{"compound": "diffusion of the pair of substitutional Sb and a vacancy on Si sites along the Σ5 (310)[001] symmetric tilt grain boundary in fluorite CoSi2", "method": "RPBE", "remark": "not checked against measurements", "segregation energy from the same defect in bulk CoSi2 (negative if bound) [eV]": -2.02}